DFT results

Calculations on rutile TiO2 with 4 interstitial H and 1 Ti vacancy in 8 formula units (most stable of the configurations tested, unstressed P1 structure, axes as in ideal rutile with a ≤ b) with PBEsol on r²SCAN+rVV10 geometries (remark: not checked against measurements) yield an avg. H Born effective charge (BEC, aa component) of 0.75 e, an average Born dynamical charge of H along b of 0.79 e and a Born effective charge along c averaged over all H ions of 0.65 e.